First-principles data

Calculations on a neutral Hf vacancy (site 1 of 2) in Hf2Zr2MoC5 in R3m (30-atom cell) with DFT-r2SCAN yield a mean outward shift of the defect site's first shell of neighbours of 0.132 Å.
With DFT-r2SCAN, we obtain for the point defect V(La)[0] (site 2 of 2) in tetragonal La₃Y₁₂Sc in P4/mmm (32-atom host supercell) a mean outward shift of the defect site's first shell of neighbours of 0.000 Å and a largest shift of a host atom of 0.085 Å.
Calculations on the point defect Pd(Sr)[0] in rhombohedral BaSrMgPd in R3m (28-atom host supercell) with DFT-r2SCAN yield a mean outward shift of the defect site's first shell of neighbours of -0.044 Å and a largest shift of a host atom of 0.255 Å.
Calculations on the point defect Sc(In)[0] (site 2 of 2) in tetragonal Sc₄NiIn₃ in P4/mmm (32-atom host supercell) with DFT-r2SCAN yield a mean outward shift of the defect site's first shell of neighbours of 0.029 Å and a largest shift of a host atom of 0.334 Å.
With DFT-r2SCAN, we obtain for the point defect V(Ni)[0] in orthorhombic Cs₂Pt₂NiSe₄ in Fmmm (36-atom host supercell) a mean outward shift of the defect site's first shell of neighbours of 0.084 Å and a largest shift of a host atom of 0.086 Å.
Calculations on the point defect V(Fe)[0] in trigonal FeNi₂ in P3̄m1 (27-atom host supercell) with DFT-r2SCAN yield a mean outward shift of the defect site's first shell of neighbours of -0.034 Å and a largest shift of a host atom of 0.061 Å.
Calculations on the point defect V(S)[0] (next to 2 Mo and 1 Ta) in orthorhombic ZrTa₂MoS₈ in Pmm2 (24-atom host supercell) with r²SCAN+rVV10 yield a mean outward shift of the defect site's first shell of neighbours of 0.114 Å and a largest shift of a host atom of 0.459 Å.
With r²SCAN+D3(BJ), we obtain for the point defect V(Zn)[0] in orthorhombic ZnP₂O₄H₄ in Pmma (44-atom host supercell) a mean outward shift of the defect site's first shell of neighbours of 0.290 Å and a largest shift of a host atom of 0.551 Å.
With DFT-r2SCAN, we obtain for the point defect Al(As)[0] (site 1 of 8) in monoclinic InAl₃B₄As₈ in Cm (48-atom host supercell) a mean outward shift of the defect site's first shell of neighbours of 0.002 Å and a largest shift of a host atom of 0.660 Å.
With DFT-r2SCAN, we obtain for the point defect V(Cu)[0] in cubic ZrPtCuAl in F4̄3m (32-atom host supercell) a mean outward shift of the defect site's first shell of neighbours of -0.036 Å and a largest shift of a host atom of 0.107 Å.
Calculations on a neutral In-on-Pd antisite (site 4 of 5) in Pd12InSb3 in P4/mmm (32-atom cell) with DFT-r2SCAN yield a mean outward shift of the defect site's first shell of neighbours of 0.052 Å and a largest shift of a host atom of 0.265 Å.
With DFT-r2SCAN, we obtain for the point defect V(Pd)[0] (site 3 of 5) in tetragonal Pd₁₄SnSb in P4/mmm (32-atom host supercell) a mean outward shift of the defect site's first shell of neighbours of -0.053 Å and a largest shift of a host atom of 0.068 Å.
With DFT-r2SCAN, we obtain for the point defect Ga(Ni)[0] in triclinic Ca₃Ni₂Ga₃ in P1̄ (32-atom host supercell) a mean outward shift of the defect site's first shell of neighbours of 0.078 Å and a largest shift of a host atom of 0.302 Å.
With DFT-r2SCAN, we obtain for the point defect V(Pb)[0] (site 6 of 7) in monoclinic Pb₇S₃SeTe₃ in Cm (42-atom host supercell) a mean outward shift of the defect site's first shell of neighbours of 0.182 Å and a largest shift of a host atom of 0.206 Å.
With DFT-r2SCAN, we obtain for the point defect V(Te)[0] (site 2 of 3) in rhombohedral MgCd₃SeTe₃ in R3m (32-atom host supercell) a mean outward shift of the defect site's first shell of neighbours of -0.176 Å and a largest shift of a host atom of 1.197 Å.
With DFT-r2SCAN, we obtain for the point defect V(Ba)[0] (8-fold site) in orthorhombic NaBa₂Ni₃O₆ in Fmmm (24-atom host supercell) a mean outward shift of the defect site's first shell of neighbours of 0.070 Å and a largest shift of a host atom of 0.110 Å.